formula & symmetry & functional & DOS within ~0.4 eV of E_F [states/eV per atom] \\
\hline
YZr3N4 & Pm-3m & r²SCAN & 0.287 \\